First-principles data

[DFT (PBEsol)] Au2Cu2SnSb (space group I4mm): elastic constant C33 = 166.2 GPa, elastic constant C44 = 29.80 GPa, Poisson's ratio (Hill average) = 0.372, longitudinal speed of sound in a polycrystal = 3.583 km/s, transverse speed of sound in a polycrystal = 1.619 km/s, elastic Debye temperature = 207.3 K
[DFT (r2SCAN)] TaW3Mo2 (space group P4/mmm): elastic constant C33 = 499.9 GPa, elastic constant C44 = 115.3 GPa, Poisson's ratio (Hill average) = 0.294, longitudinal speed of sound in a polycrystal = 5.402 km/s, transverse speed of sound in a polycrystal = 2.919 km/s, elastic Debye temperature = 384.1 K
[DFT (PBEsol)] MgPt4Pd4 (space group I4/mmm): elastic constant C33 = 282.7 GPa, elastic constant C44 = 113.7 GPa, Poisson's ratio (Hill average) = 0.336, longitudinal speed of sound in a polycrystal = 4.564 km/s, transverse speed of sound in a polycrystal = 2.270 km/s, elastic Debye temperature = 308.9 K
[rev-vdW-DF2] H6SeSBr2 (space group R3m) (remark: doubtful: it relaxed to a cell whose proportions differ from the given one's by over 8%): elastic constant C33 = 13.89 GPa, elastic constant C44 = 11.04 GPa, highest zone-centre vibration of the computed cell = 2131 cm⁻¹, energy of mixing from H3SBr and H3SeBr in the R3m structure = 0.951 meV/atom, Poisson's ratio (Hill average) = 0.281
[DFT (PBEsol)] FeCoPd2P2 (space group P-4m2): elastic constant C33 = 401.2 GPa, elastic constant C44 = 45.94 GPa, Poisson's ratio (Hill average) = 0.350, longitudinal speed of sound in a polycrystal = 5.900 km/s, transverse speed of sound in a polycrystal = 2.833 km/s, elastic Debye temperature = 411.4 K
[hybrid DFT (HSE06)] Sc2CuAl (space group P4/mmm): elastic constant C33 = 123.2 GPa, elastic constant C44 = 75.86 GPa, Poisson's ratio (Hill average) = 0.241
[DFT (PBEsol)] CaCu2Ge (space group P6_3/mmc): elastic constant C33 = 88.52 GPa, elastic constant C44 = 21.33 GPa, Poisson's ratio (Hill average) = 0.264, longitudinal speed of sound in a polycrystal = 4.559 km/s, transverse speed of sound in a polycrystal = 2.583 km/s, elastic Debye temperature = 326.2 K
[DFT (PBEsol)] SiC (space group P42/mnm): elastic constant C33 = 519.1 GPa, elastic constant C44 = 147.4 GPa, Poisson's ratio (Hill average) = 0.218, Vickers hardness (empirical estimate) = 21.69 GPa, longitudinal speed of sound in a polycrystal = 11.36 km/s, transverse speed of sound in a polycrystal = 6.825 km/s [measured: SiC (6H, P63mc): Knoop hardness 2480 kgf/mm²; SiC (P63mc): transverse speed of sound 7.64 km/s (ceramic, pressureless sintered Enhanced Hexoloy, residual porosity, density 3.156 g/cm3, ultrasonic); SiC (alpha, P63mc): Poisson's ratio 0.14 (ceramic, 298 K, hot-pressed); SiC (phase not stated): longitudinal speed of sound 12.2 km/s (ceramic, average over several tests, plate impact tests)]
[GAM] Cs2NbSeCl5 (space group I4mm): elastic constant C33 = 14.73 GPa, elastic constant C44 = 4.82 GPa, Poisson's ratio (Hill average) = 0.340, longitudinal speed of sound in a polycrystal = 2.257 km/s, transverse speed of sound in a polycrystal = 1.111 km/s, elastic Debye temperature = 115.1 K
[DFT (PBEsol)] Ta3Te4 (space group P6_3/m): elastic constant C33 = 151.2 GPa, elastic constant C44 = 65.11 GPa, Poisson's ratio (Hill average) = 0.232, longitudinal speed of sound in a polycrystal = 3.691 km/s, transverse speed of sound in a polycrystal = 2.182 km/s, elastic Debye temperature = 245.8 K
[DFT (PBEsol)] W8Ru (space group I4/mmm): elastic constant C33 = 499.7 GPa, elastic constant C44 = 138.2 GPa, Poisson's ratio (Hill average) = 0.314, longitudinal speed of sound in a polycrystal = 5.180 km/s, transverse speed of sound in a polycrystal = 2.699 km/s, elastic Debye temperature = 360.6 K
[DFT (PBEsol)] Hf4Sb2AsP (space group P-3m1): elastic constant C33 = 202.8 GPa, elastic constant C44 = 123.1 GPa, Poisson's ratio (Hill average) = 0.271, longitudinal speed of sound in a polycrystal = 4.516 km/s, transverse speed of sound in a polycrystal = 2.533 km/s, elastic Debye temperature = 306.4 K
[DFT (PBEsol)] Zr4GaSnC2 (space group P-6m2): elastic constant C33 = 249.1 GPa, elastic constant C44 = 97.08 GPa, Poisson's ratio (Hill average) = 0.222, longitudinal speed of sound in a polycrystal = 6.179 km/s, transverse speed of sound in a polycrystal = 3.695 km/s, elastic Debye temperature = 472.6 K
[DFT (PBEsol)] LaZrNi2Ge2 (space group P-3m1): elastic constant C33 = 159.5 GPa, elastic constant C44 = 58.85 GPa, Poisson's ratio (Hill average) = 0.279, longitudinal speed of sound in a polycrystal = 5.134 km/s, transverse speed of sound in a polycrystal = 2.841 km/s, elastic Debye temperature = 360.4 K
[DFT (PBEsol)] LaCuGa (space group P-62m): elastic constant C33 = 130.0 GPa, elastic constant C44 = 50.35 GPa, Poisson's ratio (Hill average) = 0.307, longitudinal speed of sound in a polycrystal = 3.998 km/s, transverse speed of sound in a polycrystal = 2.108 km/s, elastic Debye temperature = 258.8 K
[DFT (PBEsol)] La5Ga4Al (space group P4/mmm): elastic constant C33 = 78.83 GPa, elastic constant C44 = 45.06 GPa, Poisson's ratio (Hill average) = 0.276, longitudinal speed of sound in a polycrystal = 3.905 km/s, transverse speed of sound in a polycrystal = 2.174 km/s, elastic Debye temperature = 244.1 K